Calculated properties

PBE+D3(BJ) predicts that TiF2Br2 (Cmmm) (+0.8% biaxial strain in the (010) plane) has a longest distance from Ti to its first shell of neighbours of 1.971 Å and a strain normal to the (010) plane of -0.173 %.

In the lab, unstrained Pr2O3 (trigonal, P-3m1) shows a = 3.859, c = 6.008 Å and a density of 6.88 g/cm³. GGA-PBE gives A-type Pr2O3 (P-3m1) (-1.5% uniaxial strain along [1-100]) a lattice constant a of 3.798 Å, a lattice constant c of 6.034 Å, a density of 7.177 g/cm³, a mean distance to the nearest neighbour of 2.358 Å, a shortest distance from Pr to its first shell of neighbours of 2.301 Å and a longest distance from Pr to its first shell of neighbours of 2.690 Å.

GGA-PBE predicts that Ge2CO6 (C222) (remark: doubtful) has a hole mass (harmonic mean over directions) of 3.432 m_e.

r²SCAN gives Ti2Co2GeSi (P-6) (-1.5% uniaxial strain along [0001]) a density of states within about 0.4 eV of the Fermi level of 0.704 states/eV per atom, an energy relative to the unstrained cell of 2.153 meV/atom and a uniaxial stress, positive in tension of -3.164 GPa.

In the lab, Al0.5In0.5N (alloy, wurtzite, P63mc) shows an optical gap of 2.56 eV (film, sputtered on sapphire, degenerate n-type 10^20-10^21 cm-3, Burstein-Moss shifted). r2SCAN+D4 predicts that InAlN2 (Cm) (+1.5% uniaxial strain along [100]) has a calculated band gap of 1.81 eV.

LDA predicts that PbZrO2Se (P4/mmm) has a hole mass (harmonic mean over directions) of 0.145 m_e, a shear modulus (Hill average) of 57.16 GPa, a Young's modulus (Hill average) of 148.0 GPa, an elastic constant C11 of 326.6 GPa and an elastic constant C12 of 112.2 GPa.

GGA-PBE gives V6OsGe (Pm-3) a lattice constant a of 4.774 Å, a density of 8.676 g/cm³, a mean distance to the nearest neighbour of 2.435 Å, a shortest distance from Ge to its first shell of neighbours of 2.675 Å and a longest distance from Ge to its first shell of neighbours of 2.675 Å.

LDA gives Si3C2Sn (P3m1) a calculated band gap of 0.00 eV.

r²SCAN gives Si3C (P-4m2) (+1.2% biaxial strain in the (001) plane) a density of states within about 0.2 eV of the Fermi level of 0.065 states/eV per atom, an energy relative to the unstrained cell of 3.150 meV/atom and a mean in-plane stress, positive in tension of 2.927 GPa.

GGA-PBE predicts that HfV2O6 (C222) (-1% biaxial strain in the (100) plane) has a net magnetic moment of 0.22 μB per atom.

GGA-PBEsol gives Pb2MnS3 (C2/m) (-0.8% biaxial strain in the (100) plane) a lattice constant a of 6.900 Å, a lattice constant b of 3.894 Å, a lattice constant c of 9.851 Å, a density of 7.095 g/cm³, a mean distance to the nearest neighbour of 2.736 Å and a shortest distance from S to its first shell of neighbours of 2.582 Å.

r²SCAN predicts that HfNb2TiO8 (Pm) (at 2 GPa) has a longest distance from O to its first shell of neighbours of 2.099 Å and a change in volume of -0.835 %.

LDA+U predicts that TiWO5 (I4mm) (remark: doubtful) has a mean electron effective mass of 0.38 electron masses.

GGA-PBEsol gives Ca3AsSb (Pm-3m) a formation energy of -0.91 eV per atom.

GGA-PBEsol gives InGa2Al3P6 (Pm) a hole mass (harmonic mean over directions) of 0.307 m_e.

GGA-PBEsol gives an ultrathin sheet of MgH2O2 a mean electron effective mass of 0.72 electron masses.